Computed values

When the (10-10) face of rhombohedral YSc3Ni4 (R-3m) (5.1 Å slab) is calculated with HSE (remark: doubtful: it includes the strain energy of another functional's geometry), the specific surface energy is 1.41 J/m2.